First-principles data

Acetic acid adsorbed on a-TiO2 with a surface OH coverage of 4.1 per nm² (in-plane cell area 1.46 nm², pressure of the gas 10 Pa) was studied in transition-state theory on r2SCAN+rVV10 (remark: not checked against measurements; one patch of a glass that a learned potential made), where its log10 of the equilibrium fractional coverage by the intact molecule, ignoring reactions (250 °C) equals -1.5. Within transition-state theory on rev-vdW-DF2//r2SCAN+rVV10, bis(ethylbenzene)molybdenum adsorbed on a full inhibitor layer of (dimethylamino)trimethylsilane (bound by SiMe3(NMe2) → SiC5H14N* + ½ H2; 2.0 per nm²), less one molecule per cell, on bare W(110) (1.48 nm² cell, gas at 10 Pa) (remark: not checked against measurements; a structure isn't fully relaxed; with estimated vibrations) is found to have a log10 of the equilibrium fractional coverage by the intact molecule, ignoring reactions (250 °C) of 0.0. Tetraisopropoxohafnium adsorbed on a full inhibitor layer of aniline (bound by aniline → C6H6N* + ½ H2; 5.4 per nm²), less one molecule per cell, on bare (111) face of copper (in-plane cell area 1.48 nm², pressure of the gas 10 Pa) was studied in transition-state theory on r2SCAN+rVV10 (remark: not checked against measurements; with estimated vibrations), where its log10 of the equilibrium fractional coverage by the intact molecule, ignoring reactions (250 °C) equals -8.5. Within transition-state theory on rev-vdW-DF2//r2SCAN+rVV10, tricarbonyl(trimethylenemethane)ruthenium adsorbed on a full inhibitor layer of bis(dimethylamino)dimethylsilane (bound by SiMe2(NMe2)2 + H* → SiC4H12N* + C2H7N; 3.1 per nm²), less one molecule per cell, on a-Ta2O5 with a surface OH coverage of 4.7 per nm² (in-plane cell area 1.27 nm², pressure of the gas 10 Pa) (remark: not checked against measurements; one patch of a glass that a learned potential made; the slab has a lower form; with estimated vibrations) is found to have a log10 of the equilibrium fractional coverage by the intact molecule, ignoring reactions (250 °C) of -10.5. Within transition-state theory on optB88-vdW//r2SCAN+rVV10, MoCl5 adsorbed on a full inhibitor layer of butyl(dimethylamino)dimethylsilane (bound by SiMe2(nBu)(NMe2) → SiC8H20N* + ½ H2; 2.0 per nm²), less one molecule per cell, on bare (110) face of molybdenum (in-plane cell area 1.54 nm², pressure of the gas 10 Pa) (remark: not checked against measurements; with estimated vibrations) is found to have a log10 of the equilibrium fractional coverage by the intact molecule, ignoring reactions (400 °C) of 0.0. RuO4 adsorbed on a full inhibitor layer of butyl(dimethylamino)dimethylsilane (bound by SiMe2(nBu)(NMe2) + H* → SiC6H15* + C2H7N; 2.1 per nm²), less one molecule per cell, on a-SiO2 with a surface OH coverage of 4.1 per nm² (in-plane cell area 1.45 nm², pressure of the gas 10 Pa) was studied in transition-state theory on r2SCAN+rVV10 (remark: not checked against measurements; one patch of a glass that a learned potential made; the slab has a lower form; with estimated vibrations), where its log10 of the equilibrium fractional coverage by the intact molecule, ignoring reactions (250 °C) equals -6.9. Within transition-state theory on optB88-vdW//r2SCAN+rVV10, bis(tert-butylimido)bis(dimethylamido)molybdenum adsorbed on bare (0001) face of ruthenium (in-plane cell area 1.57 nm², pressure of the gas 10 Pa) (remark: not checked against measurements) is found to have a log10 of the equilibrium fractional coverage by the intact molecule, ignoring reactions (250 °C) of 0.0. Within transition-state theory on rev-vdW-DF2//r2SCAN+rVV10, Mo(CO)6 adsorbed on a full inhibitor layer of butylphosphonic acid (bound by BuPO3H2 + OH* → PC4H10O3* + H2O; 5.4 per nm²), less one molecule per cell, on a-Al2O3 with a surface OH coverage of 7.2 per nm² (in-plane cell area 1.11 nm², pressure of the gas 10 Pa) (remark: not checked against measurements; one patch of a glass that a learned potential made; the reference layer relaxed to a lower form; the slab has a lower form; with estimated vibrations) is found to have a log10 of the equilibrium fractional coverage by the intact molecule, ignoring reactions (250 °C) of -8.7. Within transition-state theory on optB88-vdW//r2SCAN+rVV10, tricarbonyl(trimethylenemethane)ruthenium adsorbed on a full inhibitor layer of 2,2,6,6-tetramethyl-3,5-heptanedione (enol) (bound by Hthd + NH2* → C11H19O2* + NH3; 1.7 per nm²), less one molecule per cell, on amorphous Si3N4 with 4.3 NH2 and 4.3 NH per nm² (1.16 nm² cell, gas at 10 Pa) (remark: not checked against measurements; one patch of a glass that a learned potential made; the reference layer relaxed to a lower form; the slab has a lower form; with estimated vibrations) is found to have a log10 of the equilibrium fractional coverage by the intact molecule, ignoring reactions (250 °C) of -5.3. Methylsilane adsorbed on p(2×2) asymmetric-dimer structure of clean Si0.5Ge0.5(100) (in-plane cell area 1.22 nm², pressure of the gas 10 Pa) was studied in transition-state theory on HSE06-D3(BJ)//r2SCAN+rVV10 (remark: not checked against measurements; one random arrangement of the alloy), where its log10 of the equilibrium fractional coverage by the intact molecule, ignoring reactions (250 °C) equals -4.9. Within transition-state theory on optB88-vdW//r2SCAN+rVV10, p-toluidine adsorbed on bare TiN(100) (1.16 nm² cell, gas at 10 Pa) (remark: not checked against measurements) is found to have a log10 of the equilibrium fractional coverage by the intact molecule, ignoring reactions (250 °C) of -0.8. Within transition-state theory on r2SCAN+rVV10, acetylacetone (enol) adsorbed on Si(100)-(2×1):H with one H per dimer atom (in-plane cell area 1.18 nm², pressure of the gas 10 Pa) (remark: not checked against measurements) is found to have a log10 of the equilibrium fractional coverage by the intact molecule, ignoring reactions (250 °C) of -9.9. (cyclopentadienyl)tris(dimethylamido)hafnium adsorbed on a full inhibitor layer of acetylacetone (enol) (bound by Hacac + OH* → C5H7O2* + H2O; 3.3 per nm²) on a-HfO2 with a surface OH coverage of 6.7 per nm² (in-plane cell area 1.19 nm², pressure of the gas 10 Pa) was studied in transition-state theory on r2SCAN+rVV10 (remark: not checked against measurements; one patch of a glass that a learned potential made; with estimated vibrations), where its log10 of the equilibrium fractional coverage by the intact molecule, ignoring reactions (250 °C) equals -9.0.